{"compound": "MnNiO2", "space_group": "P4/mmm", "system": "(110) face, 8.7 Å slab", "method": "DFT (LDA)", "remark": "not the ground state; doubtful", "magnetic moment [μB/atom]": 1.46}
{"compound": "fcc Co", "system": "(111) face, 14.0 Å slab", "method": "WC", "magnetic moment [μB/atom]": 1.65}
{"compound": "TiCo", "space_group": "Pm-3m", "system": "(110) face, 10.4 Å slab", "method": "DFT-PBEsol", "remark": "doubtful", "magnetic moment [μB/atom]": 0.00}
{"compound": "FeCo2Ni2", "space_group": "C2/m", "system": "(100) face, 7.1 Å slab", "method": "DFT-PBEsol", "magnetic moment [μB/atom]": 1.52}
{"compound": "FeNiTlS2", "space_group": "I-4m2", "method": "DFT-PBEsol", "remark": "not the ground state", "magnetic moment [μB/atom]": 0.42}
{"compound": "CoPtNi", "space_group": "P4/nmm", "system": "(100) face, 3.9 Å slab", "method": "DFT-PBEsol", "magnetic moment [μB/atom]": 0.99}
{"compound": "CoFe", "system": "(100) film, about 8 Å thick", "method": "DFT-r2SCAN", "magnetic moment [μB/atom]": 2.43}
{"compound": "TiCrSb2", "space_group": "P-3m1", "system": "(10-10) surface, 14.0 Å film", "method": "DFT-r2SCAN", "remark": "doubtful", "magnetic moment [μB/atom]": 0.64}
{"compound": "CoCu3", "space_group": "R-3m", "method": "DFT-PBEsol", "magnetic moment [μB/atom]": 0.38}
{"compound": "NbCrC", "space_group": "P4/nmm", "system": "(100) face, 4.6 Å slab", "method": "DFT-PBEsol", "remark": "doubtful", "magnetic moment [μB/atom]": 0.25}
{"compound": "CoZn", "space_group": "P63/mmc", "system": "(10-10) face, 9.0 Å slab", "method": "WC", "magnetic moment [μB/atom]": 0.67}
{"compound": "MnP", "space_group": "Pnma", "experiment": "saturation moment per atom 0.65 μB (single crystal, 0 K)", "method": "DFT-PBEsol", "magnetic moment [μB/atom]": 0.61}
{"compound": "Co2LiCuO8", "space_group": "Immm", "method": "DFT-PBE", "magnetic moment [μB/atom]": 0.43}
{"compound": "L12 Fe3Ge", "system": "(111) face, 8.3 Å slab", "method": "DFT-PBE", "magnetic moment [μB/atom]": 1.66}
{"compound": "EuZn2P2", "space_group": "P-3m1", "system": "(11-20) surface, 4.0 Å film", "method": "DFT-PBEsol", "magnetic moment [μB/atom]": 1.40}
{"compound": "Ni2GeSi", "system": "(100) film, about 9 Å thick, with V for the outermost Ge", "method": "DFT-r2SCAN", "magnetic moment [μB/atom]": 0.29}